{"compound": "K₂LuAlO₄", "space_group": "P2/m", "method": "GGA-PBEsol", "theoretical lowest direct band-gap energy E_dir [eV]": 3.138}
{"compound": "In3Ga2AlSb6", "space_group": "C222", "method": "GW (G0W0 from r²SCAN)", "theoretical VBM–CBM gap [eV]": 0.63}
{"compound": "LuScSe₂BrCl", "space_group": "Pmm2", "method": "rVV10", "volume per atom [Å3/atom]": 27.5}
{"compound": "BaSr4Te5", "space_group": "C2/m", "method": "MACE-MPA-0 (machine-learned potential)", "Debye temperature ΘD from the average sound velocity [K]": 205.3}
{"compound": "Ru₃Ga", "space_group": "Fm3̄m", "method": "DFT-LDA", "C12 [GPa]": 277.8, "C44 [GPa]": 116.2, "maximum spin magnetic moment on a single atom [Bohr magnetons]": 0.695, "VRH Poisson's ratio": 0.432}
{"compound": "TiVCo₂Bi₂", "space_group": "P4̄m2", "system": "at the lattice parameters of TiVCo₂Sb₂", "method": "r2SCAN meta-GGA", "frequency of the lowest Γ-point optical mode (negative values denote imaginary frequencies) [cm⁻¹]": 62.44}
{"compound": "LiVF₆", "space_group": "C2/m", "system": "-2.4% [001] uniaxial strain", "method": "GGA-PBEsol", "remark": "without LO-TO splitting", "highest phonon wavenumber at q = 0 (without LO–TO splitting) [cm⁻¹]": 674}
{"compound": "ZrTiPt₂Si₂", "space_group": "P4̄m2", "method": "r2SCAN meta-GGA", "electron effective mass [m₀]": 0.55}
{"compound": "Li₃GdAs₂", "space_group": "P3̄m1", "method": "PBE0", "volume per atom [Å3/atom]": 17.6}
{"compound": "In₃P₂Sb", "space_group": "Cm", "method": "HISS", "volume per atom [Å3/atom]": 28.0}
{"compound": "TaW₂Mo₃", "space_group": "P4/mmm", "method": "PET-MAD-S 1.6 (machine-learned potential)", "frequency of the lowest Γ-point optical mode (negative values denote imaginary frequencies) [cm⁻¹]": 84.24}
{"compound": "CoPdCu₂N", "space_group": "P4/mmm", "system": "-4.5% (001) biaxial strain, out-of-plane dimension fixed", "method": "PET-OMat-S (machine-learned potential)", "energy relative to the unstrained structure [meV atom⁻¹]": 62.94, "⟨σ∥⟩ (tension positive) [GPa]": -22.33}
{"compound": "LaMgZn2Al2", "space_group": "P-3m1", "method": "r2SCAN meta-GGA", "mass density [g/cm3]": 4.718, "mean nearest-neighbour (NN) spacing [Å]": 2.743, "cell parameter a [Å]": 4.417, "length of lattice vector c [Å]": 7.247, "mean La-site bond distance (CN = 14) [Å]": 3.353}
{"compound": "Y₄O", "space_group": "Pm3̄m", "method": "r²SCAN+D3(BJ)", "E_f [eV per atom]": -1.18}
{"compound": "Ba2H3Br", "space_group": "P-3m1", "method": "HSE06 hybrid DFT", "theoretical lowest direct band-gap energy E_dir [eV]": 3.438}
{"compound": "In₂Ga₂P₃As", "space_group": "Cmm2", "system": "at the lattice parameters of In₂Ga₂P₃Sb", "method": "r2SCAN meta-GGA", "mean nearest-neighbour (NN) spacing [Å]": 2.492, "mean As-site bond distance (CN = 4) [Å]": 2.574}